First-principles data

Crystal & System & Theory & Remark & Shortest bond length O-Al [Å] & Longest bond length O-Al [Å] \\
\hline
pristine α-Al$_{2}$O$_{3}$(0001) & surface O atom (bonded to 5 Al; 2.1 Å below the adsorbate-free surface's top heavy atom; one of 3 alike) beside the adsorbed product of the step SiMe3Cl → SiMe3* + Cl*, 0.73 nm⁻² coverage & r2SCAN+rVV10 & the product may have lower forms & 1.87 & 2.22 \\